First-principles data

We ran r2SCAN ΔSCF on a pair made of a C substitutional on O and a Mg substitutional on Zr in m-ZrO₂ (charge +2, on the O site with 3 Zr at 2.05 to 2.16 Å, atom: Mg with 6 O at 1.96 to 2.45 Å and 1 C at 2.35 Å, part of the defect) (remark: such values missed their lab check, which had only other elements; the frozen core may make Mg's shifts 10 to 20% too large) and found that its core-level Mg 2p binding-energy shift (relative to Mg on Zr's site at charge -2) is 0.94 eV, its initial-state part of the Mg 2p shift (relative to Mg on Zr's site at charge -2) is 1.04 eV and its final-state (screening) part of the Mg 2p shift (relative to Mg on Zr's site at charge -2) is -0.10 eV.
We ran hybrid DFT (HSE06) on interstitial H near the interface of Si₀.₇₅Ge₀.₂₅ on Si(001) with the Si₀.₇₅Ge₀.₂₅ coherently strained (4.1 Å into the Si0.75Ge0.25 from interface 1, bonded to 1 Ge + 1 Si at charge +1, bonded to 1 Si at charge -1) (remark: one site in one model; this method missed its lab check; includes rebonding) and found that its mass-weighted displacement ΔQ between the charge states (+1/-1) is 7.0 amu^½ Å.